monoclinic TiMo4S8Se2 (Cm, no. 8), 2D form, 1-layer by rVV10 => formation energy -0.85 eV/atom
Heusler MnCo2Si (Fm-3m, no. 225), substitutional Ca impurity at the Co site, substitution level 1/16 by r2SCAN meta-GGA => lattice constant a 5.663 Å, mean distance from the doped site to its 8 nearest neighbours 2.589 Å, change in volume per atom 4.321 %
tetragonal MnAgZn intermetallic (P4/nmm, no. 129) by PET-OMat-S (machine-learned potential) => volume 14.7 Å³/atom
Sr2Zn3Al4Si (P-4m2), neutral H interstitial, 30-atom cell by r2SCAN meta-GGA => density of states within about 0.4 eV of the Fermi level 0.284 states/eV per atom